We ran r2SCAN+rVV10 on a surface Ru atom (bonded to 2 H and 9 Ru; level with the adsorbate-free surface's top heavy atom; one of 3 alike) beside reacted ZrCp(NMe2)3 (turned into C11H24N3Zr (with H from the slab, with no bond to the surface)) on H-covered Ru(0001) (θ = 1 ML, fcc sites) (adsorbate coverage of 0.99 per nm²) (remark: other products may be lower) and found that its minimum bond distance r_min(Ru–H) is 1.87 angstrom, its d_max(Ru–H) is 1.88 angstrom, its length of the shortest ruthenium–ruthenium bond is 2.59 angstrom and its max. Ru-Ru bond distance is 2.72 angstrom.